Task: estimate the EAM (force field) result for Au7Ag6 in R-3m.
Answer: shear modulus (VRH average) 23.00 GPa, Hill Young's modulus EH 64.97 GPa, elastic constant C11 169.0 GPa, elastic constant C12 110.1 GPa, elastic constant C13 93.51 GPa and elastic constant C33 182.8 GPa

Q: What does DFT-PBEsol give for rubidium nickel tribromide(10-10) surface in P63/mmc (12.5 Å film) (remark: not the ground state)?
A: The net magnetic moment μ is 0.40 μB/atom.

Task: estimate the PBEsol+D3(BJ) result for In2AlAsSb2(100) surface in I-4m2 (6.6 Å film) (remark: doubtful: it includes the strain energy of another functional's geometry).
Answer: specific surface energy 0.81 J m-2

Task: estimate the DFT-HSE06 result for S at the O position (S(O)) (site 2 of 3) in AgInSe2O8 in C2/m (1 in 32).
Answer: substitution energy E_sub 1.50 eV

Q: What does rev-vdW-DF2 give for Pd5SnSe2 in I4/mmm (remark: doubtful: it includes the strain energy of another functional's geometry)?
A: The heat of formation is -0.30 eV per atom.

Q: What does vdW-DF-C09 give for the neutral Ge self-interstitial (Ge(i)) in PbGe2Br6 in R-3m (36-atom cell, from the pure elements) (remark: doubtful: it includes the strain energy of another functional's geometry)?
A: The ΔEf is 2.30 eV.

Q: What does HISS give for TiNbMoCu in F-43m?
A: The density of states within about 0.4 eV of the Fermi energy is 0.671 states/eV per atom.

Task: estimate the DFT-r2SCAN result for a (100) film of Sc3SiN (about 9 Å thick (on the ordered crystal's own axes)).
Answer: WF 2.58 eV

Q: What does DFT-HSE06 give for a neutral vacancy on the W sublattice (V(W)) (next to 6 Te) in W2STe3 in Pmn21 (24-atom cell, from the pure elements) (remark: doubtful: it includes the strain energy of another functional's geometry)?
A: The ΔEf is 2.81 eV.

Task: estimate the DFT-r2SCAN result for Ga at the In position (Ga(In)) in TiAuIn2 in P4/mmm (1 in 16).
Answer: density of states within about 0.4 eV of the Fermi energy 0.523 states/eV per atom

Task: estimate the DFT (LDA) result for the (100) surface of Zr2Si in I4/mmm (5.8 Å film) (remark: doubtful: it includes the strain energy of another functional's geometry).
Answer: specific surface energy 2.18 J m-2

Q: What does DFT-r2SCAN give for Fe2Co3 in I4/mmm?
A: The density of states within about 0.4 eV of the Fermi energy is 0.458 states/eV per atom, the spin polarization P close to the Fermi level is -40.26 % and the largest atomic spin magnetic moment is 3.025 μB.

Task: estimate the DFT-HSE06 result for LiLaGe2(001) surface in Pnma (5.4 Å film) (remark: doubtful: this k-mesh is coarse for a metal).
Answer: conduction band minimum below the vacuum level 2.93 eV

Q: What does DFT-HSE06 give for Ti8C3N2(110) surface in C2/m (5.1 Å film)?
A: The density of states within about 0.2 eV of the Fermi energy is 0.601 states/eV per atom.

Q: What does DFT-HSE06 give for a 2D sheet of NbS2H?
A: The theoretical largest eigenvalue gap in the neighborhood of the Fermi level is 3.216 eV and the theoretical energy gap between occupied and unoccupied states is 3.216 eV.

Task: estimate the DFT (LDA) result for Pd2Te2SeS(100) surface in P21 (12.2 Å film) (remark: doubtful: it includes the strain energy of another functional's geometry).
Answer: specific surface energy 0.54 J m-2